methyl-functionalized amorphous SiO2 (model of SiOCH) with 2.8 Si-CH3/nm² and 1.4 OH/nm², full inhibitor layer of hexafluoroacetylacetone (enol) (bound by Hhfac + OH* → C5HO2F6* + H2O), inhibitor coverage 0.7 nm⁻² (molecules), 1.45 nm² cell by r2SCAN+rVV10 (remark: another form might fill its gaps; one patch of a glass that a learned potential made; the slab may have a lower form; this layer may not form) => slab E_HOMO (vacuum level = 0) -7.12 eV, lowest unoccupied state of the slab, referenced to vacuum -3.78 eV
Si(100)-(2×1), with one F on each dimer atom, etch step (*Ge)2(*GeF)SiF + HF(g) → (*Ge)(*GeF)SiF2 + *GeH (HF breaking the Si-Ge back bond; Ge in place of three of the site's Si neighbours), 1.18 nm² cell by r2SCAN+rVV10 (remark: its k-points omit Γ, so the gap may be too wide) => highest occupied orbital energy of the initial slab on the absolute vacuum scale -6.84 eV, vacuum-aligned LUMO level of the starting slab -5.39 eV